Simulation summary

r²SCAN+rVV10 run on ferroelectric o-phase (Pca21) HfO2 (001) layer between two grounded O-terminated RuO2 (100) contacts, 8 cation planes thick, rutile RuO2 strained to fit the film, abrupt single-domain model, polarization counted from cubic fluorite, polarized from bottom to top, with one O moved from the film's outermost layer into the electrode at the top interface, one per 79 Å², neutral cell, planes counted from the interface that the polarization points away from (remark: not checked against measurements; an electrode reconstructed) finished: defect-induced band shift relative to the Fermi level in cation plane 1 = -0.04 eV, defect-induced band shift relative to the Fermi level in cation plane 2 = -0.07 eV, defect-induced band shift relative to the Fermi level in cation plane 3 = -0.09 eV, defect-induced band shift relative to the Fermi level in cation plane 4 = -0.13 eV, defect-induced band shift relative to the Fermi level in cation plane 5 = -0.18 eV, defect-induced band shift relative to the Fermi level in cation plane 6 = -0.25 eV
r²SCAN+rVV10 run on polar Pca2_1 Hf0.5Zr0.5O2(001) slab between the (110) faces of two tungsten electrodes shorted together, 8 cation monolayers, chemically ordered alloy, epitaxially strained bcc W, ideal abrupt monodomain, nonpolar reference cubic fluorite, P up from the bottom to the top electrode, single interstitial H between cation planes 4 and 5 (from the bottom), one per 79 Å² of cell area, charge-neutral, planes counted from the interface P points away from (the bottom) (remark: not checked against measurements) finished: defect-induced band shift relative to the Fermi level in cation plane 1 = -0.08 eV, defect-induced band shift relative to the Fermi level in cation plane 2 = -0.23 eV, defect-induced band shift relative to the Fermi level in cation plane 3 = -0.35 eV, defect-induced band shift relative to the Fermi level in cation plane 4 = -0.47 eV, defect-induced band shift relative to the Fermi level in cation plane 5 = -0.40 eV, defect-induced band shift relative to the Fermi level in cation plane 6 = -0.29 eV